Relaxed structures from a DFT study of Si on Ga's site at the P core of the 30° Shockley partial in GaP (F-43m)

They can include metastable forms and reference structures, such as a clean host or a free molecule. Learned potentials proposed many of the starting structures, and made any amorphous part.

The defect in the dipole's cell (Ga287P288Si, charge +1), relaxed in r2SCAN:
576
Lattice="20.6184 -18.908 0.9328 19.5518 18.908 -0.8187 0 0 15.4207" pbc="T T T"
P 12.016 9.042 -0.34
Ga 27.621 9.826 -0.28
P 16.539 5.902 -0.168
Ga 25.442 6.67 -0.198
P 18.743 9.036 -0.155
P 25.411 9.029 -0.203
Ga 14.262 9.823 -0.22
Ga 20.971 9.817 -0.151
P 14.287 12.188 -0.197
P 21.072 2.742 -0.063
Ga 23.291 3.529 -0.09
Ga 16.621 3.551 -0.1
P 23.224 5.887 -0.144
Ga 18.773 6.679 -0.141
P 20.971 12.177 -0.119
Ga 16.529 12.97 -0.126
Ga 23.191 12.959 -0.148
P 23.215 15.321 -0.079
Ga 14.645 0.419 0.039
Ga 21.183 0.385 0.048
P 16.593 15.33 -0.044
Ga 18.833 16.133 -0.02
P 12.455 -0.405 0.094
Ga 25.829 -2.748 0.232
Ga 12.482 -2.823 0.26
P 28.168 -6.673 0.391
Ga 10.315 -6.069 0.444
P 10.34 -3.745 0.442
P 30.426 -3.451 0.389
Ga 30.408 -5.837 0.483
P 8.069 -6.737 0.566
Ga 5.864 -2.789 0.682
Ga 32.695 -2.703 0.826
P 5.936 -0.409 0.797
Ga 3.774 0.424 0.914
P 39.646 -0.407 1.057
Ga 37.44 0.396 1.116
P 32.869 -0.357 1.227
P 4.062 2.773 1.153
Ga 6.324 3.549 1.222
P 6.385 5.907 1.319
Ga 33.165 3.601 1.44
P 33.2 5.952 1.475
Ga 8.64 6.655 1.502
P 9.233 -0.592 1.582
P 30.953 2.884 1.607
Ga 28.76 6.727 1.608
P 28.743 9.076 1.628
Ga 10.895 9.86 1.562
P 10.994 2.712 1.65
P 13.167 5.9 1.668
P 26.56 5.9 1.722
Ga 15.408 6.685 1.746
P 15.389 9.043 1.721
Ga 24.303 9.811 1.734
P 24.407 2.745 1.841
Ga 13.225 3.546 1.753
Ga 26.617 3.537 1.776
P 19.887 5.89 1.795
Ga 22.112 6.671 1.784
P 22.081 9.03 1.772
Ga 17.626 9.823 1.771
P 17.639 12.184 1.803
P 24.296 12.171 1.761
Ga 19.87 12.97 1.819
P 28.887 -0.394 1.883
Ga 24.536 0.386 1.939
P 17.729 2.75 1.85
Ga 19.956 3.532 1.855
P 19.921 15.332 1.899
Ga 22.146 16.131 1.879
P 15.63 -0.397 2.029
P 22.321 -0.404 1.976
Ga 11.302 0.398 2.002
Ga 17.854 0.395 1.989
P 18.011 -16.142 2.12
Ga 20.232 -15.343 2.088
P 20.232 -3.543 2.111
Ga 15.778 -2.756 2.132
Ga 22.458 -2.76 2.112
P 20.294 -12.982 2.164
Ga 15.862 -12.183 2.221
Ga 22.523 -12.195 2.176
P 15.866 -9.824 2.246
P 22.547 -9.834 2.204
Ga 24.782 -9.051 2.248
Ga 18.086 -9.044 2.204
P 18.065 -6.684 2.189
P 24.777 -6.689 2.222
Ga 20.29 -5.902 2.174
P 13.564 -3.542 2.216
P 26.973 -3.538 2.2
Ga 29.206 -2.711 2.24
Ga 30.941 0.626 2.241
Ga 13.606 -5.915 2.257
Ga 27.014 -5.899 2.291
Ga 9.189 -2.888 2.293
P 29.282 -9.872 2.392
Ga 11.417 -9.077 2.368
P 11.402 -6.721 2.394
P 31.534 -6.669 2.445
Ga 6.957 -5.96 2.507
P 6.976 -3.604 2.555
Ga 7.216 0.405 2.617
Ga 33.787 -5.912 2.653
P 33.84 -3.55 2.735
Ga 36.105 -2.778 2.825
P 2.747 -0.407 2.849
Ga 0.542 0.403 2.91
P 36.34 -0.419 3.025
Ga 34.146 0.361 3.124
P 7.503 2.716 3.134
P 34.249 2.753 3.324
Ga 32.096 6.72 3.422
Ga 9.776 3.456 3.499
Ga 29.887 3.693 3.546
P 9.776 5.84 3.467
P 29.858 6.018 3.537
P 12.017 9.046 3.517
Ga 12.015 6.671 3.57
Ga 14.26 9.831 3.637
Ga 27.632 9.832 3.573
P 14.355 2.748 3.716
P 27.728 2.755 3.697
P 16.531 5.893 3.688
P 23.231 5.89 3.709
Ga 18.767 6.675 3.716
Ga 25.449 6.679 3.655
P 18.743 9.035 3.7
P 25.417 9.039 3.651
Ga 20.972 9.819 3.704
P 14.28 12.196 3.662
P 20.981 12.181 3.735
Ga 16.523 12.972 3.733
Ga 23.205 12.969 3.706
Ga 27.802 0.371 3.827
P 21.076 2.744 3.791
Ga 16.595 3.537 3.757
Ga 23.293 3.53 3.763
P 16.577 15.333 3.821
P 23.258 15.335 3.775
Ga 18.815 16.131 3.839
P 18.992 -0.4 3.911
P 25.604 -0.407 3.906
Ga 14.476 0.4 3.938
Ga 21.205 0.388 3.892
P 21.335 -16.138 4.008
Ga 23.57 -15.339 4.021
Ga 19.112 -2.757 4.027
P 12.232 -0.411 4.041
Ga 16.903 -15.348 4.064
P 16.96 -12.982 4.133
P 23.64 -12.98 4.105
Ga 19.181 -12.194 4.1
P 19.196 -9.831 4.129
Ga 21.424 -9.048 4.128
P 21.408 -6.687 4.11
Ga 16.95 -5.904 4.116
Ga 23.641 -5.908 4.135
P 16.895 -3.544 4.057
P 23.586 -3.549 4.063
Ga 12.436 -2.767 4.139
Ga 25.818 -2.757 4.095
Ga 25.88 -12.196 4.17
P 25.915 -9.832 4.188
Ga 14.755 -9.046 4.182
P 14.732 -6.686 4.172
P 28.173 -6.671 4.244
P 30.442 -3.447 4.239
P 12.544 -9.843 4.264
Ga 28.16 -9.048 4.294
Ga 10.256 -5.901 4.309
Ga 30.414 -5.834 4.335
P 10.218 -3.502 4.316
P 8.06 -6.718 4.421
Ga 5.934 -2.788 4.532
P 6.197 -0.421 4.62
Ga 32.733 -2.734 4.669
Ga 3.943 0.399 4.743
Ga 31.01 0.622 4.722
P 39.585 -0.407 4.925
Ga 37.382 0.398 4.997
P 4.09 2.76 4.999
P 33.062 -0.414 5.072
Ga 6.341 3.537 5.059
P 6.394 5.901 5.163
Ga 33.186 3.607 5.274
P 33.207 5.956 5.33
P 30.99 2.869 5.424
Ga 8.64 6.669 5.354
Ga 10.895 9.865 5.417
P 10.946 2.676 5.518
P 13.152 5.88 5.526
Ga 28.754 6.734 5.488
P 28.74 9.08 5.491
Ga 13.195 3.516 5.609
Ga 26.608 3.541 5.612
P 19.888 5.889 5.649
P 26.555 5.903 5.577
Ga 15.397 6.673 5.599
Ga 22.113 6.669 5.637
P 15.384 9.035 5.573
P 22.079 9.027 5.627
Ga 17.623 9.818 5.624
Ga 24.3 9.805 5.59
P 24.288 12.162 5.622
P 29.066 -0.344 5.728
P 17.73 2.749 5.699
P 24.399 2.745 5.697
Ga 19.956 3.532 5.707
P 17.64 12.179 5.655
Ga 19.871 12.968 5.67
P 19.925 15.331 5.743
Ga 22.15 16.135 5.718
P 15.665 -0.402 5.837
P 22.294 -0.406 5.846
Ga 17.873 0.395 5.817
Ga 24.501 0.385 5.818
Ga 20.223 -15.341 5.945
P 17.998 -16.141 5.978
P 20.291 -12.98 6.019
Ga 22.52 -12.189 6.031
P 18.061 -6.681 6.048
Ga 20.286 -5.902 6.032
P 13.57 -3.559 6.046
P 20.225 -3.543 5.97
Ga 15.777 -2.76 5.975
Ga 22.451 -2.762 5.971
Ga 15.866 -12.176 6.075
P 15.865 -9.817 6.104
P 22.549 -9.828 6.058
Ga 18.086 -9.041 6.061
Ga 24.786 -9.045 6.104
P 24.785 -6.682 6.076
Ga 13.612 -5.922 6.103
Ga 27.025 -5.888 6.145
P 26.996 -3.522 6.052
Ga 29.235 -2.68 6.088
Ga 11.171 0.371 6.06
P 29.281 -9.863 6.249
Ga 11.416 -9.08 6.19
P 11.404 -6.728 6.184
P 31.532 -6.665 6.302
Ga 6.948 -5.974 6.374
P 6.949 -3.625 6.45
Ga 9.153 -2.886 6.369
Ga 33.783 -5.907 6.519
P 33.828 -3.545 6.614
P 2.767 -0.401 6.642
Ga 36.089 -2.766 6.692
Ga 0.56 0.404 6.719
Ga 7.081 0.412 6.677
P 36.273 -0.402 6.922
Ga 34.06 0.419 7.046
P 7.458 2.739 7.011
P 9.153 -0.594 7.063
P 34.237 2.785 7.19
Ga 9.744 3.474 7.346
P 9.766 5.851 7.324
Ga 32.089 6.724 7.275
Ga 29.894 3.589 7.381
P 29.873 5.949 7.383
Ga 12.01 6.672 7.422
P 12.016 9.047 7.371
Ga 27.62 9.825 7.431
P 27.71 2.771 7.542
P 16.535 5.898 7.541
Ga 25.441 6.668 7.513
P 25.41 9.027 7.507
Ga 14.262 9.826 7.49
P 14.287 12.19 7.514
Ga 27.88 0.417 7.619
P 14.374 2.745 7.564
P 21.07 2.741 7.647
Ga 16.602 3.545 7.605
Ga 23.289 3.528 7.62
P 23.223 5.886 7.566
Ga 18.769 6.676 7.57
P 18.74 9.034 7.556
Ga 20.969 9.814 7.559
P 20.968 12.174 7.592
Ga 16.53 12.971 7.584
Ga 23.188 12.956 7.562
P 23.209 15.317 7.633
P 25.664 -0.395 7.73
P 16.593 15.331 7.667
Ga 18.833 16.133 7.69
P 18.956 -0.399 7.78
Ga 14.622 0.403 7.771
Ga 21.176 0.384 7.76
P 21.34 -16.138 7.854
Ga 16.903 -15.344 7.925
Ga 23.575 -15.341 7.863
P 16.879 -3.54 7.917
P 23.595 -3.543 7.914
Ga 19.099 -2.756 7.886
Ga 25.828 -2.749 7.941
P 12.467 -0.438 7.881
P 16.96 -12.979 7.989
P 23.642 -12.981 7.952
Ga 19.181 -12.193 7.956
Ga 25.884 -12.206 8.018
P 19.2 -9.831 7.983
P 25.916 -9.839 8.042
Ga 14.744 -9.044 8.041
Ga 21.427 -9.046 7.983
P 14.717 -6.68 8.036
P 21.414 -6.686 7.963
Ga 16.939 -5.902 7.975
Ga 23.646 -5.903 7.988
Ga 12.486 -2.806 7.992
P 12.525 -9.825 8.118
P 28.169 -6.674 8.103
P 30.427 -3.452 8.1
Ga 28.159 -9.052 8.152
Ga 10.312 -6.064 8.155
Ga 30.409 -5.837 8.194
P 10.343 -3.747 8.157
P 8.067 -6.74 8.276
Ga 5.858 -2.793 8.39
Ga 32.696 -2.703 8.537
P 5.901 -0.414 8.52
Ga 3.753 0.425 8.632
P 39.646 -0.407 8.766
Ga 37.44 0.396 8.825
P 32.871 -0.357 8.937
P 4.054 2.773 8.864
Ga 6.317 3.547 8.922
P 6.381 5.905 9.031
Ga 33.165 3.601 9.149
P 33.2 5.952 9.184
Ga 8.635 6.656 9.218
P 9.201 -0.607 9.328
P 10.987 2.702 9.342
P 30.954 2.884 9.317
Ga 28.759 6.725 9.318
P 28.742 9.073 9.338
Ga 10.894 9.858 9.275
Ga 13.216 3.539 9.448
P 13.162 5.895 9.375
P 26.56 5.899 9.432
P 15.386 9.04 9.431
Ga 24.3 9.807 9.444
Ga 26.617 3.536 9.486
P 19.884 5.888 9.505
Ga 15.404 6.681 9.453
Ga 22.11 6.669 9.494
P 22.079 9.028 9.483
Ga 17.624 9.821 9.481
P 17.637 12.182 9.514
P 24.293 12.166 9.472
Ga 19.868 12.968 9.53
P 28.887 -0.394 9.593
Ga 24.537 0.386 9.648
P 17.724 2.747 9.556
P 24.407 2.745 9.551
Ga 19.952 3.53 9.563
P 19.918 15.33 9.61
Ga 22.142 16.129 9.589
P 22.322 -0.405 9.684
Ga 11.271 0.388 9.723
Ga 17.856 0.394 9.711
P 18.011 -16.142 9.829
Ga 20.232 -15.343 9.798
P 20.232 -3.544 9.818
Ga 15.777 -2.759 9.849
Ga 22.458 -2.761 9.821
P 15.633 -0.4 9.756
P 20.294 -12.982 9.874
Ga 15.862 -12.183 9.93
Ga 22.523 -12.195 9.885
P 22.547 -9.834 9.913
Ga 18.086 -9.045 9.913
P 18.065 -6.685 9.897
P 24.777 -6.69 9.931
Ga 20.29 -5.903 9.883
P 13.563 -3.543 9.944
P 26.973 -3.538 9.91
Ga 30.942 0.625 9.95
P 15.865 -9.824 9.953
Ga 24.782 -9.051 9.957
Ga 13.606 -5.915 9.979
Ga 27.014 -5.899 10.002
Ga 9.181 -2.899 10.003
Ga 29.206 -2.711 9.95
P 29.281 -9.872 10.111
Ga 11.418 -9.083 10.077
P 11.403 -6.73 10.101
P 31.534 -6.671 10.157
Ga 6.953 -5.966 10.216
P 6.969 -3.612 10.265
Ga 7.199 0.386 10.328
Ga 33.786 -5.912 10.364
P 33.84 -3.551 10.446
Ga 36.105 -2.778 10.536
P 2.733 -0.409 10.566
Ga 0.533 0.404 10.625
P 36.341 -0.419 10.736
Ga 34.147 0.361 10.834
P 7.482 2.702 10.842
P 34.249 2.753 11.035
Ga 32.097 6.717 11.132
Ga 9.747 3.43 11.168
P 9.776 5.817 11.189
P 29.858 6.017 11.247
P 12.014 9.036 11.23
Ga 29.887 3.693 11.257
Ga 12.014 6.658 11.279
Ga 14.258 9.825 11.347
Ga 27.631 9.827 11.284
P 14.351 2.744 11.42
P 27.728 2.755 11.407
P 16.528 5.888 11.397
P 23.23 5.889 11.419
Ga 18.765 6.672 11.426
Ga 25.448 6.678 11.365
P 18.741 9.032 11.41
P 25.416 9.037 11.361
Ga 20.971 9.817 11.415
P 14.278 12.192 11.372
P 20.98 12.179 11.445
Ga 16.521 12.969 11.444
Ga 23.204 12.967 11.416
Ga 27.803 0.371 11.537
P 21.077 2.744 11.499
Ga 16.6 3.533 11.465
Ga 23.293 3.53 11.473
P 16.575 15.331 11.532
P 23.256 15.333 11.486
P 19.005 -0.402 11.622
P 25.605 -0.407 11.615
Ga 21.214 0.388 11.603
Ga 18.813 16.13 11.55
P 21.331 -16.138 11.72
Ga 23.566 -15.338 11.731
Ga 19.118 -2.76 11.738
Ga 14.49 0.408 11.667
Ga 16.903 -15.349 11.774
P 16.96 -12.983 11.842
P 23.637 -12.979 11.816
Ga 19.181 -12.195 11.809
P 19.197 -9.832 11.838
Ga 21.424 -9.048 11.837
P 21.409 -6.688 11.82
Ga 16.954 -5.91 11.827
Ga 23.642 -5.908 11.844
P 16.903 -3.549 11.768
P 23.587 -3.55 11.772
Ga 25.818 -2.757 11.805
P 12.183 -0.404 11.83
Ga 25.877 -12.195 11.88
P 25.913 -9.831 11.899
Ga 14.757 -9.054 11.893
P 14.737 -6.695 11.884
Ga 12.43 -2.789 11.873
P 12.545 -9.846 11.974
Ga 28.158 -9.047 12.008
P 28.172 -6.67 11.956
Ga 10.259 -5.925 12.015
Ga 30.413 -5.834 12.046
P 10.22 -3.53 12.014
P 30.442 -3.447 11.95
P 8.058 -6.723 12.131
Ga 5.93 -2.792 12.238
P 6.185 -0.423 12.331
Ga 32.732 -2.734 12.379
Ga 31.01 0.622 12.432
Ga 3.934 0.399 12.455
P 39.581 -0.408 12.64
Ga 37.379 0.398 12.71
P 4.087 2.76 12.711
P 33.062 -0.414 12.782
Ga 6.337 3.541 12.767
P 6.39 5.902 12.874
Ga 33.186 3.606 12.985
P 33.207 5.955 13.041
P 30.989 2.868 13.134
Ga 8.638 6.66 13.067
Ga 10.894 9.861 13.128
P 13.142 5.858 13.238
Ga 28.755 6.732 13.198
P 28.741 9.078 13.202
P 10.963 2.587 13.264
Ga 13.228 3.492 13.333
Ga 26.608 3.541 13.323
P 26.555 5.903 13.288
Ga 15.393 6.661 13.31
Ga 22.115 6.67 13.347
P 15.38 9.025 13.284
P 22.081 9.029 13.337
Ga 17.62 9.812 13.335
Ga 24.302 9.808 13.3
P 24.293 12.168 13.332
P 29.066 -0.343 13.438
P 17.734 2.749 13.409
P 24.4 2.745 13.407
Ga 19.961 3.533 13.416
P 19.889 5.89 13.359
P 17.638 12.175 13.365
Ga 19.869 12.966 13.38
Ga 22.149 16.134 13.429
P 15.682 -0.408 13.544
Ga 17.891 0.396 13.525
Ga 24.505 0.386 13.529
P 19.924 15.329 13.454
P 22.3 -0.407 13.557
P 17.997 -16.141 13.689
Ga 20.221 -15.341 13.657
P 20.289 -12.98 13.731
Ga 22.518 -12.188 13.742
Ga 20.289 -5.904 13.742
P 20.23 -3.545 13.681
Ga 15.791 -2.769 13.685
Ga 22.455 -2.762 13.681
Ga 15.867 -12.18 13.785
P 15.867 -9.822 13.815
P 22.548 -9.827 13.769
Ga 18.088 -9.045 13.772
Ga 24.784 -9.044 13.815
P 18.064 -6.685 13.759
P 24.784 -6.681 13.787
Ga 13.618 -5.939 13.815
P 13.584 -3.573 13.759
P 26.995 -3.52 13.763
Ga 29.235 -2.68 13.799
Si 11.182 0.357 13.78
Ga 11.418 -9.087 13.901
P 11.407 -6.735 13.895
Ga 27.024 -5.886 13.856
P 29.282 -9.87 13.96
P 31.531 -6.668 14.013
Ga 6.955 -5.969 14.083
Ga 9.172 -2.911 14.051
Ga 33.782 -5.909 14.229
P 6.957 -3.612 14.158
P 33.827 -3.547 14.324
Ga 36.088 -2.766 14.403
P 2.767 -0.402 14.355
Ga 0.56 0.404 14.432
Ga 7.092 0.433 14.361
P 36.27 -0.403 14.634
P 9.205 -0.581 14.718
P 7.466 2.748 14.719
Ga 34.059 0.419 14.757
P 34.237 2.785 14.901
P 9.774 5.831 15.027
Ga 32.089 6.723 14.987
Ga 9.754 3.45 15.092
Ga 29.894 3.589 15.092
P 29.873 5.949 15.094
Ga 12.012 6.668 15.137
Ga 27.88 0.418 15.33
P 14.392 2.755 15.289
P 27.71 2.771 15.252
P 25.665 -0.395 15.442
P 18.965 -0.4 15.488
P 21.34 -16.138 15.566
Ga 16.902 -15.345 15.637
Ga 23.576 -15.34 15.576
P 16.886 -3.544 15.628
P 23.596 -3.543 15.625
Ga 19.106 -2.757 15.595
P 16.96 -12.98 15.701
P 23.641 -12.981 15.663
Ga 19.181 -12.194 15.668
Ga 25.882 -12.205 15.73
P 19.2 -9.831 15.695
Ga 21.427 -9.046 15.694
P 14.723 -6.69 15.746
P 21.414 -6.686 15.676
Ga 16.943 -5.906 15.685
Ga 23.647 -5.903 15.699
P 12.526 -9.826 15.831
P 25.915 -9.838 15.752
Ga 14.747 -9.052 15.751
Ga 28.158 -9.051 15.86
